Simulation summary

compound, space group, system, functional, ionization potential [eV]
(0 1 0) monoclinic S2SnSr surface, P21/m, 10.4 Å thick film, DFT-HSE06, 4.0
SrTeO4, P2/c, "(010) surface, 12.1 Å film", DFT-PBEsol, 5.7
AgBS2, -, "(001) film, about 9 Å thick (on the ordered crystal's own axes)", TASK, 6.2
rhombohedral HTe2V, R3m, "two-dimensional crystal, layer count 3", HSE06+D3, 5.2